compound, space group, case, theory, remark, net magnetic moment of the simulation cell (spin only) [μB], largest local spin magnetic moment μ_spin [μB]
ordered In0.375Ga0.625P0.875As0.125, Pmm2, "neutral In-on-P antisite defect (site 1 of 7), 32-atom supercell", GGA-PBEsol, doubtful, 0.222, 0.027